Computed values

r²SCAN gives an O atom (bonded to 3 In; 3.26 Å from the defect) at an O vacancy (charge 0; the missing O was bonded to 3 In and 1 Zn; nearest metals In at 1.8 Å, Zn at 1.8 Å, In at 2.2 Å, In at 2.9 Å and Zn at 3.7 Å) in amorphous In-Ga-Zn oxide (In:Ga:Zn = 1:1:2) (remark: such values missed their lab check; a learned potential made the glass) a NQCC C_Q for ¹⁷O of 2.21 MHz and an asymmetry ηQ of the quadrupole coupling tensor of 0.61.